DFT results

Compound  Symmetry  System  Theory  Remark  Onset of the high-absorption region (α ≥ 10/μm) [eV]  Reflectivity R(λ = 589 nm) [%]  Index of refraction n for 589 nm light  k at 589 nm  Index of refraction n for 193 nm light  k at 193 nm
SnZrSi2O8  I-4, No. 82  -1.5% (001) biaxial strain  r²SCAN  -  4.681  11.53  2.028  0.000  2.334  0.444
AlSCl  R3m  +0.8% uniaxial strain along [11-20]  HSE06+D3  -  6.068  10.02  1.926  0.000  2.705  0.285
CuPN2  I-42d  -2.4% biaxial strain in the (001) plane  HSE06  -  4.827  14.92  2.259  0.000  2.530  0.764
TiLi2Ag2S4  I-42m, No. 121  uniaxial [001] strain of +2%  r²SCAN  -  2.509  24.11  2.929  0.001  2.048  0.968
SnGaSiN3  Cc  -  DD-r2SCANH  -  3.351  20.78  2.675  0.000  2.439  1.375
monoclinic Cu2GeS3  Cc  -  PBEsol  doubtful: it relaxed to a cell whose proportions differ from the given one's by over 8%  1.026  31.12  3.097  1.096  2.210  1.720
Bi2SrO6  P-31m, No. 162  -  HSE06  -  3.489  12.38  2.086  0.000  2.009  0.582
CS2  Cmce, No. 64  at 2 gigapascals  r2SCAN-L  -  3.049  20.51  2.655  0.000  1.427  0.141